First-principles data

| compound | space group | system | functional | remark | work function Φ [eV] |
|---|---|---|---|---|---|
| trigonal Ta2Nb2CN3(11-20) slab | P-3m1 | 7.7 Å thick layer | TASK | - | 3.4 |
| Ta2Nb2CN | P3m1 | (11-20) surface, 7.8 Å film | PBEsol | - | 3.6 |
| CaPtAl | - | (100) film, about 7 Å thick | r2SCAN | - | 4.2 |
| hexagonal Zr3CoNi2Al3(10-10) slab | P-62m | 17.6 Å thick layer | MS-B86bl | - | 3.6 |
| LaTe2S | - | neutral Te vacancy in a sheet, 32-atom cell | r2SCAN+SOC | doubtful | 5.0 |
| monoclinic Co2Pt(100) slab | C2/m | 15.4 Å thick layer | PBEsol | - | 4.8 |
| tetragonal LaIrGeN(100) slab | P4/nmm | 8.1 Å thick layer | r2SCAN | - | 3.3 |
| rhombohedral Pt2AgB(11-20) slab | R3m | 7.6 Å thick layer | HSE06 | - | 5.0 |
| rhombohedral Ba2SrZn2Ga2(11-20) slab | R-3m | 11.2 Å thick layer | HISS | - | 2.7 |
| tetragonal TiNb4Mo5(110) slab | P4/mmm | 9.0 Å thick layer | r2SCAN+SOC | - | 4.5 |
| orthorhombic MgLa2Co2(010) slab | Immm | 5.7 Å thick layer | rMS-RPBEl | - | 3.2 |
| NiBiSe | - | (001) film, about 9 Å thick, with In for the outermost Bi | HSE06 | doubtful: this k-mesh is coarse for a metal | 4.3 |
| tetragonal Ta2W(001) slab | I4/mmm | 19.5 Å thick layer | PBEsol | - | 4.1 |
| Y6Bi3TeSe2 | C2/m | (010) surface, 6.4 Å film | PBEsol | - | 3.4 |
| hexagonal Sc2SnN(10-10) slab | P6_3/mmc | 14.1 Å thick layer | HSE06 | - | 3.3 |
| hexagonal YPt2Sn(10-10) slab | P6_3/mmc | 11.7 Å thick layer | r2SCAN | - | 3.8 |
| AuAg4 | - | film, in (10-11) orientation,, ~10 Å thick ({733} of the parent cubic lattice), outermost Ag replaced by Cu | WC | - | 4.5 |
| tetragonal Hf5Te4(101) slab | I4/m | 14.1 Å thick layer | SOGGA | - | 3.7 |
| rhombohedral La2CuAl6Si4(10-11) slab | R-3m | 3.6 Å thick layer | WC | - | 3.9 |
| tetragonal Sc3CoCu2(101) slab | P4/mmm | 9.0 Å thick layer | r2SCAN | - | 3.5 |
| tetragonal Ag4Zn5(100) slab | I4/mmm | 16.5 Å thick layer | OFR2 | - | 4.1 |
| tetragonal Ti2PtNi2(100) slab | P4/mbm | 13.4 Å thick layer | HSE06 | - | 3.9 |
| Rb2TiF5 | Immm | (010) surface, 9.5 Å film | PBEsol | - | 3.1 |
| cubic Co4CuSe8(001) slab | F-43m | 4.9 Å thick layer | r2SCAN | - | 5.1 |